Calculated properties

- Sc2Nb2BC (Cm): LDA density of states within about 0.4 eV of the Fermi level 0.664 states/eV per atom
- TiPtSe4 (P-3m1), Sc substitutional on Ti (ScTi), 1 in every 4 substituted: PBE+D3(BJ) density of states within about 0.4 eV of the Fermi level 0.235 states/eV per atom
- MoVSTe3 (P3m1), neutral vacant Mo site (Va_Mo), 24-site supercell: PBE+D3(BJ) density of states within about 0.4 eV of the Fermi level 0.594 states/eV per atom, spin polarisation near the Fermi level -12.45 %, net spin moment of the cell 2.392 μB, largest spin moment on one atom 0.563 μB
- HfTi3Si8 (C2), Ge substituting for Si (next to 2 Hf, 6 Si and 4 Ti), 1 in 24: PBE density of states within about 0.4 eV of the Fermi level 0.277 states/eV per atom